Calculated properties

Calculations on Ta2ZnBr2Cl4 in C2/m, No. 12 with LDA (remark: doubtful: it includes the strain energy of another functional's geometry) yield an enthalpy of mixing ΔH_mix from the C2/m end members Ta2ZnBr6 and Ta2ZnCl6 of 12.64 meV atom⁻¹. Calculations on a P dopant on a Cu site in delafossite CuAlO2 in R-3m, No. 166 (1 in 13) with PBEsol+U yield a cell spin magnetic moment of 2 μB and a largest atomic spin magnetic moment of 0.689 μB. Calculations on Cd substituting for Al (site 1 of 2) in In3AlO6 in R-3 (1 in 4) with r2SCAN yield a cell spin magnetic moment of 1 μB and a largest atomic spin magnetic moment of 0.099 μB. Calculations on a (11-20) film of ScMoC2 (about 8 Å thick (on the ordered crystal's own axes), with Y for the outermost Sc) with HSE06 yield a calculated Eg of 0.00 eV. With PET-MAD-S 1.6 (machine-learned potential), we obtain for a neutral S vacancy (6-fold site) in ikunolite (Bi4S3) in R-3m (28-atom cell, Bi-rich) (remark: doubtful: it includes the strain energy of another functional's geometry) a defect formation enthalpy ΔHf of 1.51 eV. With PET-MAD-S 1.6 (machine-learned potential), we obtain for a Si dopant on a Ge site in titanium cobalt germanide TiCoGe in Pnma, No. 62 (1 in 8) a ΔE_sub of -0.60 eV. Calculations on a neutral Ag vacancy (site 6 of 7) in Ag14GaSn in Amm2 (32-atom cell) with r²SCAN+SOC yield a D(E) averaged from about 0.4 eV below to about 0.4 eV above EF of 0.275 states/eV per atom. With r2SCAN, we obtain for Sr6N2BiSb in Fm-3m, No. 225 a formation enthalpy of -1.11 eV per atom. Calculations on a neutral vacant Al site (next to 2 Al, 4 B and 8 Ru) in ruthenium aluminum boride Ru4Al3B2 in P4/mmm, No. 123 (36-atom cell, from the pure elements) with r2SCAN yield a defect formation enthalpy ΔHf of 2.57 eV. Calculations on a Cu dopant on a Mn site (site 3 of 3) in lanthanum manganese rhodium phosphide La2Mn3RhP4 in P-4m2, No. 115 (1 in 9) with HSE06 (remark: doubtful: the cells may be in different spin or electronic states, so their differences needn't come from the stated change) yield a ΔE_sub of -13.34 eV. Calculations on a Si dopant on a Ga site (site 5 of 6) in In2Ga6P7As in R3m, No. 160 (1 in 18) with TM yield a calculated occupied-unoccupied gap of 0.000 eV. With PBEsol, we obtain for a neutral Cu antisite on the Sn site in copper tin gallium oxide CuSn2GaO4 in C2/m, No. 12 (32-atom cell) (remark: doubtful: the moment doesn't fit the electron count, so bands are partly filled on this k-mesh) a cell spin magnetic moment of 0.709 μB and a largest atomic spin magnetic moment of 0.371 μB. Calculations on palmierite-type Ba3Nb2O8 with PBEsol yield a formation enthalpy of -3.01 eV per atom. With r2SCAN, we obtain for MgTi2O4 in Cmcm a formation enthalpy of -3.07 eV per atom. Calculations on a neutral vacant In site (site 2 of 3) in Ca-Ag-In compound Ca2AgIn8 in P4/mmm, No. 123 (33-atom cell) with HSE06 yield a D(E) averaged from about 0.4 eV below to about 0.4 eV above EF of 0.373 states/eV per atom. With PBEsol, we obtain for a (110) slab of Ta-Rh-Al compound TaRh4Al5 in P4/mmm, No. 123 (4.2 Å film) a calculated Eg of 0.00 eV.